Q: What does HISS give for LaFe<sub>4</sub>Al<sub>8</sub> (space group I4/mmm) (5 GPa)?
A: The magnetic moment is 0.74 μB/atom.

Q: What does DFT-r2SCAN give for CoCu<sub>11</sub> (space group C2/m) (+4.5% isotropic strain within the (010) plane)?
A: The magnetic moment is 0.16 μB/atom.

Task: estimate the TASK result for Cu<sub>4</sub>FeSi<sub>2</sub>S<sub>7</sub> (space group C2) (remark: not the ground state).
Answer: magnetic moment 0.29 μB/atom

Task: estimate the DFT-PBEsol result for RuIr<sub>2</sub>Co (space group Pmmm) (↑↑↓ spin order) (remark: doubtful).
Answer: magnetic moment 0.00 μB/atom

Task: estimate the DFT-HSE06 result for Ti<sub>3</sub>Cr<sub>3</sub>C<sub>4</sub> (space group P3m1).
Answer: magnetic moment 0.64 μB/atom

Task: estimate the PBEsol+D3(BJ) result for copper aluminate spinel (ε_[001] = +1%, uniaxial).
Answer: magnetic moment 0.14 μB/atom

Q: What does DFT-PBEsol give for Mn<sub>2</sub>CrGeS<sub>6</sub> (space group R3)?
A: The magnetic moment is 0.60 μB/atom.

Task: estimate the DFT-r2SCAN result for MnCo2InN (space group P4/mmm) (+1.6% uniaxial strain along [001], other dimensions held).
Answer: magnetic moment 1.06 μB/atom

Q: What does DFT-r2SCAN give for NpCuPO (space group P4/nmm) (ε_[001] = +1.6%, uniaxial)?
A: The magnetic moment is 0.78 μB/atom.

Task: estimate the DFT-PBEsol result for Ru7Co3 (space group P-6m2) (remark: doubtful).
Answer: magnetic moment 0.35 μB/atom

Task: estimate the BEEF-vdW result for Ba2LaCoO6 (space group Fm-3m).
Answer: magnetic moment 0.20 μB/atom

Q: What does PBEsol+SOC give for EuRh<sub>2</sub> (space group Fd-3m)?
A: The magnetic moment is 2.09 μB/atom.